Within transition-state theory with Eckart tunneling on ωB97M-V//ωB97X-D3(BJ), the gas-phase protolysis Rh(Me-amd)(CO)2 + HCOOH → Rh(HCOO)(CO)2 + HMe-amd (HMe-amd: N,N'-dimethylacetamidine, Me-amd: N,N'-dimethylacetamidinate) (remark: this method missed its lab check on rates; overstated, as the saddle lies below the reactants) is found to have a log10 of the high-pressure-limit rate constant (cm³ molecule⁻¹ s⁻¹) at 100 °C of -16.3, a log10 of the high-pressure-limit rate constant (cm³ molecule⁻¹ s⁻¹) at 200 °C of -16.2, a log10 of the high-pressure-limit rate constant (cm³ molecule⁻¹ s⁻¹) at 300 °C of -16.1 and a log10 of the high-pressure-limit rate constant (cm³ molecule⁻¹ s⁻¹) at 400 °C of -16.0. Within DFT (PBEsol), ZrO2 (polar orthorhombic, No. 29) doped with Y and V on 3.12% and 3.12% of the cation sites respectively (unstressed, one Zr30YVO64 special quasi-random structure, single-domain, long axis labelled 1, positive 3 along the polarization relative to the fluorite parent phase) (remark: not checked against measurements) is found to have a C11 of 312 GPa, a C22 of 356 GPa, a C33 of 352 GPa, a C23 of 120 GPa, a C13 of 98 GPa and a C12 of 122 GPa. aqueous-phase Si–Cl bond cleavage by H2O in a SiH2(SiH3)–Cl cluster representing silicon after halogen etching (associative pathway in pure water, 3 extra explicit H2O) was studied in r2SCAN-D4/SMD//B3LYP-D4 (remark: this method missed its lab check; no saddle was found, so a constrained structure stands in for it), where its Gibbs free energy of the first transition state (Si-O bond formation) relative to the separated reactants at 25 °C equals 23.3 kJ/mol. The reaction SiH2* → SiH* + H* (decomposition of an adsorbed fragment; the group's H moves to a surface Si atom that is two bonds from its site) bridging the two atoms of one dimer (Si and Si) on otherwise pristine Si(001)-2×1 surface except for one Ge atom located just underneath the site (2.36 nm² surface cell) was studied in transition-state theory on rev-vdW-DF2//r2SCAN+rVV10 (remark: r2SCAN+rVV10 missed its lab check on barriers; the path was followed in a higher electronic state), where its log10 of the rate coefficient for crossing the barrier, in s⁻¹, at 400 °C equals 6.2, its log10 of the rate coefficient for crossing the barrier, in s⁻¹, at 600 °C equals 7.7, its log10 of the rate coefficient for crossing the barrier, in s⁻¹, at 800 °C equals 8.7 and its log10 of the rate coefficient for crossing the barrier, in s⁻¹, at 1000 °C equals 9.4. Within r2SCAN + a Boltzmann size-effect model, HfMo2 in Fd-3m, No. 227 (J ∥ [1-10] on (110), single crystal, Fuchs-Sondheimer-type diffuse surfaces with p = 0) (remark: not checked against measurements; its bulk resistivity comes from a calculation that missed its lab check) is found to have a resistivity of a 5 nm wide square wire at 295 K of 32.4 uOhm cm, a resistivity of a 10 nm wide square wire at 295 K of 22.5 uOhm cm and a resistivity of a 20 nm wide square wire at 295 K of 17.2 uOhm cm. (2,4-dimethylpentadienyl)(ethylcyclopentadienyl)ruthenium adsorbed on dried amorphous SiO2, with strained, exposed Si and 1.4 free OH per nm² (molecular adsorption, coverage 0.69 nm⁻²) was studied in rev-vdW-DF2//r2SCAN+rVV10 (remark: the same calculation in r2SCAN+rVV10 missed its lab check; one small patch, and a learned potential made the glass; the surface is metastable, as it has a lower form), where its E_ad (negative values indicate attraction to the surface) equals -0.94 eV. The reaction N (adatom) + Si (top layer) → N (top layer) + Si (adatom) (an adatom's exchange into the top layer) on clean Si(001)-2×1, strained by −1.5% in its plane (2.29 nm² cell) was studied in transition-state theory on RPBE//r2SCAN+rVV10 (remark: not checked against measurements), where its log10 of the rate coefficient for crossing the barrier, in s⁻¹, at 400 °C equals 6.9, its log10 of the rate coefficient for crossing the barrier, in s⁻¹, at 600 °C equals 8.3, its log10 of the rate coefficient for crossing the barrier, in s⁻¹, at 800 °C equals 9.2 and its log10 of the rate coefficient for crossing the barrier, in s⁻¹, at 1000 °C equals 9.8. Within LAK on r2SCAN geometries, an O atom (neighbours Ga at 1.81 Å (which has 3 O), Zn at 1.99 Å (4 O), Zn at 2.11 Å (4 O), In at 2.30 Å (6 O); 3.06 Å from the defect) at an O vacancy (charge +1; the missing O was bonded to 1 In and 2 Ga; nearest metals Ga at 1.8 Å, Ga at 1.8 Å, In at 2.3 Å, Zn at 3.1 Å and Ga at 3.4 Å) in a-InGaZnO (In:Ga:Zn = 1:1:2) (remark: a learned potential made the glass; this form is never the stable one in HSE06) is found to have a s-like net spin within the atom's PAW radius of 0.003 electrons and a p-electron spin moment of the atom within its PAW sphere of 0.048 electrons. GaPd2Y in Pnma, No. 62 (DFT structure at the r2SCAN level, a axis longest and c shortest) was studied in LAK + Boltzmann transport with a constant mean free path (remark: the same calculation in r2SCAN missed its lab check), where its effective carrier density derived from the magnitude of the averaged Hall coefficient at 295 K equals 2.11 ×10²² cm⁻³ and its Hall mobility per nm of mean free path at 295 K equals 1.78 cm²/(V s). the gas-phase dissociation MoCp(allyl)⁻ → Mo(allyl)⁻ + Cp was studied in ωB97M-V//ωB97X-D3(BJ) (remark: not checked against measurements; a ground state's spin is unsure), where its dissociation energy at 0 K equals 4.47 eV. Within CCSD(T)//ωB97X-D3(BJ), the gas-phase dissociative ionization e⁻ + Si(nPr) → Si⁺ + nPr + 2 e⁻ (remark: not checked against measurements) is found to have a thermochemical threshold E_th(0 K) of 10.92 eV. Within ωB97M-V//ωB97X-D3(BJ), the gas-phase dissociative ionization e⁻ + ZnMe(nBu) → Zn(nBu) + CH3⁺ + 2 e⁻ (remark: not checked against measurements) is found to have a thermochemical threshold E_th(0 K) of 12.88 eV.